Simulation summary

crystal; symmetry; system; theory; remark; result
β-Si3N4; P63/m, #176; H_i-Ti_Si complex, charge -1, atom: Si with 4 N at 1.65 to 1.74 Å, 3.0 Å from the defect; PBEsol ΔSCF on r2SCAN geometries; "such values missed their lab check; the frozen core may make Si's shifts 10 to 20% too large"; core-level Si 2p binding-energy shift (relative to the perfect crystal) -0.97 eV
a C vacancy near the interface of SiO2 on the polar faces of 4H-SiC; -; 1.3 Å into the 4H-SiC from interface 1, the Si face, (0001), of 4H-SiC against SiO2, at a site bonded to 4 Si; HSE06; "one site in one model; a metastable level; includes a wider rearrangement of the stack; this method missed its lab check"; "transition level above valence band of 4H-SiC (0/-1) 2.88 eV; transition level below conduction band of 4H-SiC (0/-1) 0.26 eV; transition level above valence band of amorphous SiO2 (0/-1) 5.04 eV; transition level below conduction band of amorphous SiO2 (0/-1) 2.43 eV"
CpRh(η4-C4H6)/H2O thermal ALD process for Rh on Rh(211); -; doses: 10 Pa for 2 s then 100 Pa for 10 s, with 5 s purges; a mean-field microkinetic model on rev-vdW-DF2 (worse than guessing on published processes); "this model missed its lab check; every site acts as a step edge in the model; the precursor already loosens a ligand as it lands; the model has no sink for the precursor's carbon, so any that stays limits growth; no sign that the precursor is stable; rests on which adsorbates are assumed to crowd each other; the precursor may go on decomposing, so the real window may end far lower; the film may be impure"; highest temperature of the ALD window (scanned from 50 to 400 °C) 400 °C
elementary step SiHCH3* + * → CH3* + SiH* on tetragonal MoSi2(112) with Si termination; -; -; harmonic transition-state theory on r2SCAN+rVV10//rev-vdW-DF2; the same calculation in rev-vdW-DF2 missed its lab check on barriers; "log10 of the forward rate constant in s⁻¹ (200 °C) 1.6; log10 of the forward rate constant in s⁻¹ (300 °C) 3.5; log10 of the forward rate constant in s⁻¹ (400 °C) 4.9"